DFT results

Cu₂TiO₃ (Cm, no. 8) by hybrid DFT (HSE06) => computed bandgap energy 2.34 eV
Li3Cd28VSe32 (P-42m) by hybrid DFT (HSE06) => computed bandgap energy 1.23 eV
Hf₂B₃Bi (P3̄m1, no. 164) by DFT (r2SCAN) => magnetic moment per atom 0.00 μB/atom
MgCoO₃ (P1̄, no. 2) by r²SCAN+U => bulk modulus B 184 GPa
Ni by DFT (r2SCAN) => crystallographic density Dx 9.27 g/cc; vs experiment: density 8.9 g/cm³ (fibre)
Na3TaSe4 (P-421c), (001) surface by r²SCAN+rVV10 => surface energy σ 0.33 J m⁻²
Ti₂Tl₂N(0001) surface (P6₃/mmc, no. 194) by DFT (r2SCAN) => surface energy σ 0.79 J m⁻²
NbS (I4₁md, no. 109) by r²SCAN+rVV10 => area-weighted mean surface energy from the Wulff construction 1.37 J m⁻², surface area fraction of the dominant form on the equilibrium crystal shape 41 %, degree of flatness of the equilibrium particle shape 1.16, Wulff shape elongation 1, degree of sphericity of the equilibrium crystal habit 0.95, 5 nm particle formation energy -0.959 eV/atom
CaAgMg₂GaTe₅ (C222₁, no. 20) by r²SCAN+rVV10 => formation energy -0.81 eV/atom
CaBiAlTiO₆ (R3, no. 146), start: r²SCAN by G0W0@r²SCAN => lowest direct Eg^QP (G0W0 from r2SCAN) 5.19 eV, Eg,dir − Eg (G0W0 on r2SCAN) 0.38 eV
Tm₆Ta₅C₁₁ (P2/m, no. 10) by DFT (r2SCAN) => formation energy -0.71 eV/atom
Ti₂ReTl (P4/nmm, no. 129) by r²SCAN+rVV10 => magnetic moment per atom 0.00 μB/atom
Ca₁₅ZnO₁₆ (I4₁/amd, no. 141) by r²SCAN0 => computed bandgap energy 6.21 eV
CaV₂O₆ (Pbcn, no. 60) by DFT (r2SCAN) => formation energy -2.81 eV/atom; vs experiment: CaV2O6 (C2/m): formation enthalpy -2329.3 kJ/mol (single crystal, 298 K)
CuRhO2 (P63/mmc), (10-10) surface by r²SCAN+U => surface energy σ 1.25 J m⁻²
LiBaTeF (P4/nmm, no. 129) by r²SCAN+rVV10 => electron band mass 0.53 mₑ